Q: What does transition-state theory on optB88-vdW//r²SCAN+rVV10 (no better than guessing on published processes) give for the initial uptake of tetrakis(dimethylamido)hafnium with no inhibitor on Ru(0001), with a quarter layer of O in hcp hollows (2×2) versus amorphous HfO2 with 6.7 OH per nm² (precursor at 10 Pa) (remark: r2SCAN+rVV10 missed its lab check on sticking probabilities; first steps on ideal surfaces, not a film's selectivity; one patch of a glass that a learned potential made; this approach missed its lab check on selectivity; uptake on O-covered Ru may be too high)?
A: The log10 of the uptake rate on O-covered Ru over that on HfO2 (150 °C) is 0.0, the log10 of the uptake rate on O-covered Ru over that on HfO2 (250 °C) is 0.0 and the log10 of the uptake rate on O-covered Ru over that on HfO2 (350 °C) is 0.0.